Calculations on trigonal Ce2H2BrCl3 (P3m1) with r2SCAN+rVV10 yield a N_V (300 K) of 1.4e+21 per cm³, an energy separation to the next valence band of the same spin of 0.08 eV and an energy spacing ΔE between the α- and β-spin valence-band tops of 2.46 eV.